Calculated properties

Calculations on the point defect Sn(Mg) (next to 2 Cu, 2 La and 8 Mg) in CuLaMg4 [P-62m, hexagonal] (1 out of 24) with r2SCAN+D3(BJ) yield an average DOS within approximately ±0.4 eV of the Fermi level of 0.530 states/eV per atom.